TiAl (P4/mmm), free-standing 0.6 nm diameter [110] nanowire, indices of the four-atom cell, 5 atoms per repeat, as Al3Ti2; r2SCAN; proportion of bulk bonds up to 3.37 Å long missing from the unrelaxed as-cut structure: 43 %; proportion of under-coordinated atoms in the unrelaxed, as-cut geometry: 100 %
CH$_3$N(CH$_3$)CH$_2$C(CH$_2$)O(a) → CH$_3$N(CH$_3$)CHC(CH$_2$)O(a) + H(a) on the Cu(111) facet; rev-vdW-DF2 (remark: not checked against measurements); energy change of the surface reaction, each species adsorbed on its own: 0.41 eV